When CuInBr₄ in C2/m is calculated with PBEsol+D3(BJ) (remark: doubtful), the electron band mass is 0.33 mₑ.